Computed values

At the PBEsol level, a (110) slab of Nb$_3$W (space group Fm$\bar{3}$m, #225) shows a surface energy of 2.60 J/m².

At the r²SCAN+rVV10 level, the (1-10) surface of Ag2NOF7 (space group P1) (remark: may be polar) shows a surface energy of 0.31 J/m².